DFT results

compound & system & functional & remark & trap charge state in equilibrium with E$_F$ at E$_v$ of 4H-SiC [e] & stable charge state at the CBM of 4H-SiC [e] \\
\hline
C dangling bond with three Si neighbors and an added O atom near the polar 4H-SiC/SiO$_2$ interface & 1.0 Å deep in 4H-SiC, interface 2, C-face (000$\bar{1}$) 4H-SiC/SiO$_2$ & TASK & one site in one model; shallow levels aren't counted; a lower structure may be missing; the passivant also bonds to other atoms & 1 & -1 \\